Calculated properties

Si(111) with a monolayer of H (one on each outermost Si atom), etch step (*Si)SiH2(OH) + HCl(g) → *SiH + SiH2Cl(OH)(g) (HCl breaking the last Si-Si back bond), in-plane cell area of 1.15 nm² / r2SCAN+rVV10 (remark: not checked against measurements) / adsorption energy before reaction (negative if bound) -0.32 eV / reaction energy (from the separated reactants to the separated products) -0.80 eV / reaction energy (from the separated reactants to the adsorbed products, before desorption) -1.03 eV / desorption energy of the gaseous product 0.23 eV
amorphous SiO2 surface with 4.1 OH groups per square nanometer, reaction O-H* + SiH2(NEt2)2 → O-SiH(NEt2)2* + H2 (first ligand exchange), simulation cell of area 1.45 nm² / r2SCAN+rVV10 (remark: not checked against measurements; one patch of a glass that a learned potential made) / adsorption energy before reaction (negative if bound) -1.21 eV / reaction energy (from the separated reactants to the separated products) -2.00 eV / reaction energy (from the separated reactants to the separated products, at the best site found) -2.07 eV / reaction energy (from the separated reactants to the adsorbed products, before desorption) -2.06 eV / desorption energy of the gaseous product 0.06 eV
hydrogen-passivated silicon (001) surface with 2×1 periodicity, reaction GeH4(g) + H* → GeH3* + H2(g) (exchange with a surface group; the molecule's Ge atom gives one of its own H atoms to the leaving group, and takes the surface's) at a surface Ge atom next to Ge, surface supercell of 2.36 nm² / ωB97M-V//r2SCAN+rVV10 (remark: not checked against measurements) / adsorption energy before reaction (negative if bound) -0.26 eV / reaction energy (from the separated reactants to the separated products) -0.39 eV / reaction energy (from the separated reactants to the adsorbed products, before desorption) -0.43 eV / desorption energy of the gaseous product 0.04 eV
NH2/NH-terminated β-Si3N4(0001) (6.0 NH2 nm⁻², 6.0 NH nm⁻²), reaction N-H* + SiMe3(OMe) → N-SiMe3* + MeOH (first ligand exchange), surface supercell of 1.50 nm² / r2SCAN+rVV10 (remark: not checked against measurements) / adsorption energy before reaction (negative if bound) -0.49 eV / reaction energy (from the separated reactants to the separated products) 0.20 eV / reaction energy (from the separated reactants to the adsorbed products, before desorption) -0.05 eV / desorption energy of the gaseous product 0.25 eV
Cl-terminated Ge(100)-(2×1) (one Cl per dimer atom), etch step (*Ge)2(*GeCl)GeCl + HF(g) → (*Ge)2(*GeCl)GeF + HCl(g) (HF replacing Cl), in-plane cell area of 1.28 nm² / RPBE//r2SCAN+rVV10 (remark: not checked against measurements) / adsorption energy before reaction (negative if bound) 0.22 eV / reaction energy (from the separated reactants to the separated products) 0.20 eV / reaction energy (from the separated reactants to the adsorbed products, before desorption) 0.77 eV / desorption energy of the gaseous product -0.57 eV
clean GaN (11-20) facet, reaction Al(CH3)3(g) → Al(CH3)2* + CH3* (dissociative adsorption; Al(CH3)2 goes to the N atom and CH3 to the Ga atom) at two bonded surface atoms (bare Ga and bare N), surface supercell of 1.14 nm² / ωB97M-V//r2SCAN+rVV10 (remark: not checked against measurements) / adsorption energy before reaction (negative if bound) -2.77 eV / reaction energy (from the separated reactants to the product, at the best site found) -2.57 eV